Q: What does PBE0-D3(BJ) on r2SCAN+rVV10 geometries give for one Ne atom in amorphous SiBCN containing 8 atomic percent hydrogen (modeled as Si$_{28}$B$_{24}$N$_{54}$C$_{8}$H$_{10}$) (at one cell's lowest site, centred 2.47 Å from the nearest atom of the undisturbed glass, closest contact Ne to H 2.49 Å) (remark: not checked against measurements; the glass is a bond-switching model)?
A: The solution energy E$_{sol}$ (gas-phase reference, negative = bound) is -0.09 eV.

Task: estimate the scalar-relativistic CCSD(T) result for an isolated pair of neutral Ar and Ga atoms (lowest electronic state found, head-on collision, by centre-of-mass energy) (remark: not checked against measurements).
Answer: distance of closest approach r$_{0}$ at E = 1 eV 2.274 Å, distance of closest approach r$_{0}$ at E = 3 eV 1.932 Å, distance of closest approach r$_{0}$ at E = 10 eV 1.580 Å, distance of closest approach r$_{0}$ at E = 30 eV 1.288 Å, distance of closest approach r$_{0}$ at E = 100 eV 0.977 Å and distance of closest approach r$_{0}$ at E = 300 eV 0.722 Å